Simulation summary

compound  space group  case  functional  remark  result
the reaction NH3* → NH2* + H* on Mo(110) precovered with 8.0 O per nm²  -  1.12 nm² cell  harmonic transition-state theory on RPBE//rev-vdW-DF2  -  log10(k_1/s⁻¹), forward step, T = 200 °C 2.1; log10(k_1/s⁻¹), forward step, T = 300 °C 3.9; log10(k_1/s⁻¹), forward step, T = 400 °C 5.1; log10 of the backward rate constant in site⁻¹ s⁻¹ at 300 °C and unit coverages 2.7
SiMe(OMe)3 adsorbed on α-cristobalite SiO2(101) with 4.9 single silanols per nm²  -  molecular adsorption, coverage 0.61 nm⁻²  ωB97M-V//r²SCAN+rVV10  the same calculation in r2SCAN+rVV10 missed its lab check  adsorbate binding energy E_b (more negative = stronger binding) -1.10 eV
unsupported 8-cation-layer Hf0.5Zr0.5O2 (001) slab cleaved from the tetragonal P42/nmc phase  -  indices based on a 3.6 × 3.6 × 5.2 Å unit cell, layered Hf/Zr ordering, bare surfaces  r²SCAN on r²SCAN+rVV10 geometries  not checked against measurements  E_surf (mean of both faces) 1.4 J/m²; ΔE_tot w.r.t. the bulk P21/c phase 399.1 meV per cation; bulk energy of the parent phase with respect to monoclinic P21/c bulk 113.7 meV per cation; unsigned vacuum potential jump ΔV_vac between opposite faces 0.00 eV
brookite TiO2:Si (2 Si_Ti in 8 f.u.)  -  1 SQS cell, stress = 0  r²SCAN+rVV10  this method missed its lab check; these methods wrongly put other TiO2 phases below rutile; the brookite cell's phonons weren't tested  E_rel (rutile reference) -19.7 meV per formula unit
amorphous-phase InGaZnO4  -  nearest metal to an H on metal at an O vacancy holding two H (charge 0)  HSE06 ΔSCF on r²SCAN geometries  not checked against measurements; a learned potential made the glass; some sites include a lasting rearrangement of the glass  In 3d binding energy minus its mean over In atoms in the defect-free film, highest of 8 sites where the atom in question is In 0.22 eV; In 3d binding energy shift scatter (1σ, 8 sites where the selected atom is In) 0.18 eV
freestanding (100)-oriented monoclinic HfO2 (P21/c) thin film with a thickness of 6 cation layers  -  biaxial strain ε = +1.5%, bare surfaces  r²SCAN+rVV10  not checked against measurements  effective coordination number (ECoN) of cation layer 1, counted from the surface (average of the two surfaces) 5.1; effective coordination number (ECoN) of cation layer 2, counted from the surface (average of the two surfaces) 6.6; effective coordination number (ECoN) of cation layer 3, counted from the surface (average of the two surfaces) 6.7
clean GaN(10-10)  -  O atom (in ClMoO2; bonded to Mo) of the adsorbed product of the step MoO2Cl2 → MoO2Cl* + Cl*, adsorbed at an areal density of 1.01/nm²  r²SCAN ΔSCF on r²SCAN+rVV10 geometries  its lab check passed, but had no case like this; the product may have lower forms; less sure, as electrons probably drifted into a level that the hole pulls down  O 1s BE (vs. E_vac of the adsorbate-free surface, one-point calibration to experiment) 536.04 eV
interstitial O inside the layer in free-standing monolayer BiOCl  -  -  r²SCAN+rVV10  the same atoms are lower as another defect; one charge is never the lowest in HSE06 (negative U); such values missed their lab check  E(2+/+) - E_VBM 0.06 eV; E_CBM - E(2+/+) 3.13 eV; ε(+2/+1) − E_vac -7.65 eV; E(+/0) - E_VBM 0.31 eV; E_CBM - E(+/0) 2.88 eV; ε(+1/0) − E_vac -7.40 eV
a vacancy of N at the 180° domain wall on (21-30) in wurtzite AlN  -  an IDB* with a kink every 2½ cells, whose step moves those kinks, at +4% biaxial strain across the polar axis, charge +1, one defect per 83 Å² of wall  LDA on r²SCAN+rVV10 geometries  not checked against measurements; uncorrected for its images' field, which can attract the wall  defect binding energy at the domain wall, where positive values favour binding 0.149 eV; unsigned energy difference of the defect between the two domains 0.000 eV
exposed (-111) plane of monoclinic ZrO2 (P21/c)  -  with water at a chemical potential of -1.0 eV from a free molecule's energy at 0 K, lowest termination found  r²SCAN+rVV10  not checked against measurements  water coverage 6.8 H2O per nm²
dissociative electron capture by gaseous RhOCl2 to give RhOCl⁻ and atomic chlorine  -  -  r²SCAN-D4//ωB97X-D3(BJ)  not checked against measurements  reaction threshold energy from thermochemistry at 0 K 0.43 eV
CCHCHCH(C)O(ads) → CCHCHCHO(ads) + C(ads) on Ru(10-11)  -  -  rev-vdW-DF2  not checked against measurements  reaction energy for separately adsorbed reactants and products -1.20 eV
amorphous Si3N4 surface with 4.3 F/nm² and 4.3 NH/nm²  -  etch step (*N)2SiF2 + CHF3(g) → (*N)SiF3 + *N(CHF2) (CHF3 breaking the Si-N back bond; once the site has reacted with 1 HF), 1.16 nm² slab cell, reaction at the Si with starting bonds of 1.58 and 1.58 Å to F and 1.72 and 1.74 Å to N, of which the 1.72 Å one is cleaved  r²SCAN+rVV10  its edge-sharing tetrahedra may be unusually reactive; one patch of a glass that a learned potential made; one site of one small amorphous model; the surface is metastable, as it has a lower form  change in surface-normal dipole per cell with products adsorbed vs. the pre-reaction surface (outward positive) -0.13 e Å
NTa  P-6m2, #187  free-standing 1.88 nm thick (0001) film, thickness 13 atomic layers, two Ta-terminated surfaces, T = 300 K, I ∥ [11-20]  r2SCAN  not checked against measurements; magnetic here, unlike the bulk, perhaps spuriously; functionals differ widely on its moments; another spin state competes  ballistic conductance per unit width 6.67 G₀/nm; Sharvin conductance per unit cross section G_Sh/A 0.276 ×10¹⁵ S/m²; bulk-normalized ballistic conductance per area 7.71; σ/σ_bulk in the constant relaxation time approximation with τ = τ_bulk 7.64; relative contribution of the majority spin channel to the total ballistic conductance 19 %
gas-phase dissociative electron attachment e⁻ + ZrEtCl2 → ZrEtCl⁻ + Cl  -  -  r²SCAN-D4//ωB97X-D3(BJ)  not checked against measurements  reaction threshold energy from thermochemistry at 0 K 4.66 eV
wurtzite GaN with 50% Lu on the cation sublattice  -  stress-free, Ga24Lu24N48 SQS supercell, one configuration  r²SCAN+rVV10  not checked against measurements  longitudinal sound velocity v_33^D 5.05 km s⁻¹